r2SCAN+rVV10 on rescaled rev-vdW-DF2 geometries run on layer of atomic H on the Pt(111) surface, θ_H = 14.8 atoms/nm² (remark: the same calculation in rev-vdW-DF2 missed its lab check on pure metals) finished: mean adsorption energy per H atom (H taken from gaseous ½ H2, negative if exothermic) = -0.49 eV
r2SCAN on r2SCAN+rVV10 geometries run on adsorbate-free Rh (111) facet, intact adsorbed RuO4, surface coverage 1.01 nm⁻² (remark: partly dissociated, with a bond stretched by over 18%; at best metastable, as a reacted form is lower) finished: work function with the adsorbate = 5.63 eV
ωB97M-V//r2SCAN+rVV10 run on hydroxylated monoclinic HfO2(-111), with 2.3 terminal OH and 2.3 bridging OH per nm², reaction O-H* + HfCp2Me2 → O-Hf(C5H5)2Me* + CH4 (first ligand exchange), 1.31 nm² cell (remark: r2SCAN+rVV10 missed its lab check on barriers) finished: activation barrier (from the adsorbed state) = 0.53 eV, transition-state energy (relative to the separated reactants) = -0.77 eV, reverse barrier (from the adsorbed products) = 2.23 eV, overall barrier (largest rise from any state to a later one, desorption included) = 0.53 eV
scalar-relativistic LDA run on pair of neutral As and Ba atoms in vacuum, lowest-energy state found, with respect to the isolated atoms (remark: not checked against measurements) finished: interaction energy (2.2 Å apart) = -1.211 eV, interaction energy (2.4 Å apart) = -2.297 eV
rev-vdW-DF2//r2SCAN+rVV10 run on F2 on am-SiO2 with a surface OH concentration of 4.1×10¹⁴ cm⁻², coverage 0.69 per nm², reacted: split into F (on Si) and OHF (with OH from the surface, unbound), 1 F-F bond opened (remark: the same calculation in r2SCAN+rVV10 missed its lab check; one small patch, and a learned potential made the glass; the surface is metastable, as it has a lower form; other products may be lower) finished: reactive adsorption energy from the gas (negative if exothermic) = -1.95 eV
PBEsol ΔSCF on r2SCAN+rVV10 geometries run on bare amorphous InGaZnO4, surface Ga atom (bonded to 3 O; 2.5 Å below the adsorbate-free surface's top heavy atom) beside reacted Si2H6 (split into H3OSi (with O from the slab, with no bond to the surface) and SiH3 (on O)), coverage 0.86 per nm² (remark: its lab check passed, but had no case like this; one small patch, and a learned potential made the glass; other products may be lower) finished: core-level Ga 2p3/2 binding-energy shift (relative to the substrate's own line) = -0.03 eV
RPBE run on ruthenium cluster (n = 5) on a bare TiN(100) substrate, unreacted with the surface (remark: the same calculation in r2SCAN+rVV10 missed its lab check) finished: energy of the heaped or upright form less the flat-lying form = -0.99 eV
ωB97M-V//ωB97X-D3(BJ) run on gas-phase negative ion formation via e⁻ + SiH2Cl2 → SiHCl2⁻ + H (remark: not checked against measurements) finished: thermochemical threshold energy at 0 K = 1.48 eV